Computed values

Compound  Space group  Method  Result
Ti3Nb2Ru5  P2/m, #10  DFT (r2SCAN)  avg. distance from Nb to its 14 NNs 2.884 Å
Ta2Nb4HgSn  Pm  DFT-PBE  avg. distance from Nb to its 14 NNs 3.087 Å; avg. distance from Ta to its 14 NNs 3.083 Å